hexagonal CW (P-6m2, no. 187), Ta dissolved, rich limits from the elemental reference phases or the onset of spontaneous vacancy formation, neglecting secondary compound phases | r²SCAN (remark: not checked against measurements; this route is in doubt) | equilibrium activation energy for diffusion by the interstitial mechanism, relative to its most stable site (W-rich limit) 15.26 eV | equilibrium activation energy for diffusion by the interstitial mechanism, relative to its most stable site (C-rich limit) 15.72 eV
trigonal NV2 (P-31m, no. 162), Pt dissolved, rich limits from the elemental reference phases or the onset of spontaneous vacancy formation, neglecting secondary compound phases | optB86b-vdW on r2SCAN geometries (remark: not checked against measurements) | equilibrium activation energy for diffusion by the interstitial mechanism, relative to its most stable site (V-rich limit) 3.96 eV | equilibrium activation energy for diffusion by the interstitial mechanism, relative to its most stable site (N-rich limit) 5.60 eV
orthorhombic Si2Ti (Cmcm, no. 63), Ni dissolved, rich limits from the elemental reference phases or the onset of spontaneous vacancy formation, neglecting secondary compound phases | PBEsol on r2SCAN geometries (remark: not checked against measurements) | equilibrium activation energy for diffusion by the interstitial mechanism, relative to its most stable site (Ti-rich limit) 4.79 eV | equilibrium activation energy for diffusion by the interstitial mechanism, relative to its most stable site (Si-rich limit) 3.78 eV
hexagonal B2Ti (P6/mmm, no. 191), Fe dissolved, rich limits from the elemental reference phases or the onset of spontaneous vacancy formation, neglecting secondary compound phases | PBEsol on r2SCAN geometries (remark: not checked against measurements; may not be converged with the cell's size; this route is in doubt) | equilibrium activation energy for diffusion by the interstitial mechanism, relative to its most stable site (Ti-rich limit) 4.50 eV | equilibrium activation energy for diffusion by the interstitial mechanism, relative to its most stable site (B-rich limit) 7.28 eV
cubic W (Pm-3n, no. 223), Fe dissolved | PBEsol on r2SCAN geometries (remark: the same calculation in r2SCAN missed its lab check) | equilibrium interstitial diffusion activation energy Q, measured from its lowest-energy site 4.94 eV
NiSi2 (Fm-3m), dissolved Re, rich limits set by the pure elements or spontaneous vacancies, ignoring other compounds | r²SCAN (remark: not checked against measurements) | equilibrium activation energy for diffusion by the interstitial mechanism, relative to its most stable site (Ni-rich limit) 6.33 eV | equilibrium activation energy for diffusion by the interstitial mechanism, relative to its most stable site (Si-rich limit) 6.66 eV
hexagonal NTa (P-62m, no. 189), Ir dissolved, rich limits from the elemental reference phases or the onset of spontaneous vacancy formation, neglecting secondary compound phases | PBEsol on r2SCAN geometries (remark: not checked against measurements; may not be converged with the cell's size; this route is in doubt) | equilibrium activation energy for diffusion by the interstitial mechanism, relative to its most stable site (Ta-rich limit) 6.78 eV | equilibrium activation energy for diffusion by the interstitial mechanism, relative to its most stable site (N-rich limit) 9.47 eV
Ta2N (P-31m), dissolved Mg, rich limits set by the pure elements or spontaneous vacancies, ignoring other compounds | optB86b-vdW on r2SCAN geometries (remark: not checked against measurements) | equilibrium activation energy for diffusion by the interstitial mechanism, relative to its most stable site (Ta-rich limit) 7.85 eV | equilibrium activation energy for diffusion by the interstitial mechanism, relative to its most stable site (N-rich limit) 9.40 eV
tetragonal N5Ta4 (I4/m, no. 87), Bi dissolved, rich limits from the elemental reference phases or the onset of spontaneous vacancy formation, neglecting secondary compound phases | r²SCAN (remark: not checked against measurements; this route is in doubt) | equilibrium activation energy for diffusion by the interstitial mechanism, relative to its most stable site (Ta-rich limit) 5.72 eV | equilibrium activation energy for diffusion by the interstitial mechanism, relative to its most stable site (N-rich limit) 6.97 eV
cubic Mo3Si (Pm-3n, no. 223), Be dissolved, rich limits from the elemental reference phases or the onset of spontaneous vacancy formation, neglecting secondary compound phases | PBEsol on r2SCAN geometries (remark: not checked against measurements) | equilibrium activation energy for diffusion by the interstitial mechanism, relative to its most stable site (Mo-rich limit) 5.00 eV | equilibrium activation energy for diffusion by the interstitial mechanism, relative to its most stable site (Si-rich limit) 3.62 eV
hexagonal CMo (P-6m2, no. 187), Pd dissolved, rich limits from the elemental reference phases or the onset of spontaneous vacancy formation, neglecting secondary compound phases | PBEsol on r2SCAN geometries (remark: not checked against measurements) | equilibrium activation energy for diffusion by the interstitial mechanism, relative to its most stable site (Mo-rich limit) 7.90 eV | equilibrium activation energy for diffusion by the interstitial mechanism, relative to its most stable site (C-rich limit) 8.35 eV
tetragonal Si2W (I4/mmm, no. 139), Sb dissolved, rich limits from the elemental reference phases or the onset of spontaneous vacancy formation, neglecting secondary compound phases | RPBE on r2SCAN geometries (remark: not checked against measurements; may not be converged with the cell's size; this route is in doubt) | equilibrium activation energy for diffusion by the interstitial mechanism, relative to its most stable site (W-rich limit) 9.09 eV | equilibrium activation energy for diffusion by the interstitial mechanism, relative to its most stable site (Si-rich limit) 8.64 eV
cubic CoSi2 (Fm-3m, no. 225), Sb dissolved, rich limits from the elemental reference phases or the onset of spontaneous vacancy formation, neglecting secondary compound phases | PBEsol on r2SCAN geometries (remark: not checked against measurements; a lower, disordered structure isn't counted; this route is in doubt) | equilibrium activation energy for diffusion by the interstitial mechanism, relative to its most stable site (Co-rich limit) 4.87 eV | equilibrium activation energy for diffusion by the interstitial mechanism, relative to its most stable site (Si-rich limit) 4.01 eV
ZrSi2 (Cmcm), dissolved Al, rich limits set by the pure elements or spontaneous vacancies, ignoring other compounds | r²SCAN (remark: not checked against measurements) | equilibrium activation energy for diffusion by the interstitial mechanism, relative to its most stable site (Zr-rich limit) 4.82 eV | equilibrium activation energy for diffusion by the interstitial mechanism, relative to its most stable site (Si-rich limit) 4.03 eV
ZrB2 (P6/mmm), dissolved Si, rich limits set by the pure elements or spontaneous vacancies, ignoring other compounds | RPBE on r2SCAN geometries (remark: not checked against measurements; may not be converged with the cell's size; this route is in doubt) | equilibrium activation energy for diffusion by the interstitial mechanism, relative to its most stable site (Zr-rich limit) 10.67 eV | equilibrium activation energy for diffusion by the interstitial mechanism, relative to its most stable site (B-rich limit) 9.17 eV
cubic Nb (Im-3m, no. 229), Ir dissolved | r²SCAN (remark: this method missed its lab check) | equilibrium interstitial diffusion activation energy Q, measured from its lowest-energy site 3.71 eV
cubic CHf (Fm-3m, no. 225), Sn dissolved, rich limits from the elemental reference phases or the onset of spontaneous vacancy formation, neglecting secondary compound phases | RPBE on r2SCAN geometries (remark: not checked against measurements) | equilibrium activation energy for diffusion by the interstitial mechanism, relative to its most stable site (Hf-rich limit) 8.20 eV | equilibrium activation energy for diffusion by the interstitial mechanism, relative to its most stable site (C-rich limit) 9.32 eV
HfB2 (P6/mmm), dissolved Ni, rich limits set by the pure elements or spontaneous vacancies, ignoring other compounds | PBEsol on r2SCAN geometries (remark: not checked against measurements; may not be converged with the cell's size; this route is in doubt) | equilibrium activation energy for diffusion by the interstitial mechanism, relative to its most stable site (Hf-rich limit) 7.70 eV | equilibrium activation energy for diffusion by the interstitial mechanism, relative to its most stable site (B-rich limit) 6.74 eV
trigonal CTa2 (P-3m1, no. 164), Nb dissolved, rich limits from the elemental reference phases or the onset of spontaneous vacancy formation, neglecting secondary compound phases | r²SCAN (remark: not checked against measurements; a lower, disordered structure isn't counted; this route is in doubt) | equilibrium activation energy for diffusion by the interstitial mechanism, relative to its most stable site (Ta-rich limit) 11.00 eV | equilibrium activation energy for diffusion by the interstitial mechanism, relative to its most stable site (C-rich limit) 12.10 eV
tetragonal Ta (P42/mnm, no. 136), Li dissolved | PBEsol on r2SCAN geometries (remark: the same calculation in r2SCAN missed its lab check) | equilibrium interstitial diffusion activation energy Q, measured from its lowest-energy site 2.29 eV
trigonal CW2 (P-31m, no. 162), Re dissolved, rich limits from the elemental reference phases or the onset of spontaneous vacancy formation, neglecting secondary compound phases | RPBE on r2SCAN geometries (remark: not checked against measurements) | equilibrium activation energy for diffusion by the interstitial mechanism, relative to its most stable site (W-rich limit) 6.15 eV | equilibrium activation energy for diffusion by the interstitial mechanism, relative to its most stable site (C-rich limit) 6.20 eV
Mo2C (Pbcn), dissolved Ti, rich limits set by the pure elements or spontaneous vacancies, ignoring other compounds | PBEsol on r2SCAN geometries (remark: not checked against measurements) | equilibrium activation energy for diffusion by the interstitial mechanism, relative to its most stable site (Mo-rich limit) 6.50 eV | equilibrium activation energy for diffusion by the interstitial mechanism, relative to its most stable site (C-rich limit) 6.81 eV
Ti2N (P42/mnm), dissolved Na, rich limits set by the pure elements or spontaneous vacancies, ignoring other compounds | PBEsol on r2SCAN geometries (remark: not checked against measurements) | equilibrium activation energy for diffusion by the interstitial mechanism, relative to its most stable site (Ti-rich limit) 2.18 eV | equilibrium activation energy for diffusion by the interstitial mechanism, relative to its most stable site (N-rich limit) 4.39 eV
cubic CTi (Fm-3m, no. 225), Ir dissolved, rich limits from the elemental reference phases or the onset of spontaneous vacancy formation, neglecting secondary compound phases | RPBE on r2SCAN geometries (remark: not checked against measurements) | equilibrium activation energy for diffusion by the interstitial mechanism, relative to its most stable site (Ti-rich limit) 6.54 eV | equilibrium activation energy for diffusion by the interstitial mechanism, relative to its most stable site (C-rich limit) 7.05 eV